LaMo2Si2C in P4/mmm
functional: phonons alone in r²SCAN, at 300 K
electron λ_mfp (300 K, r2SCAN): 3.7 nm

Ti2SnC MAX phase in P63/mmc
functional: phonons alone in r²SCAN, at 300 K
electron λ_mfp (300 K, r2SCAN): 10.0 nm